Within PBEsol, ordered RbCl0.5I0.5 (110) (P4/mmm) (8.8-Å-thick slab) is found to have an IP of 5.24 eV.